TASK run on Mg6CdZnS8 (P4/mmm), neutral Mg vacancy (site 2 of 3), 32-atom cell (remark: doubtful: the moment doesn't fit the electron count, so bands are partly filled on this k-mesh) finished: cell spin magnetic moment = 1.606 μ_B, largest atomic spin magnetic moment = 0.128 μ_B